{"compound": "Ti2EuBaO6", "space_group": "I-42m", "method": "PBEsol+U", "remark": "doubtful: it includes the strain energy of another functional's geometry", "energy of mixing ΔE_mix (reference states: EuTiO3 and BaTiO3, both in space group I4/mcm) [meV per atom]": 10.62}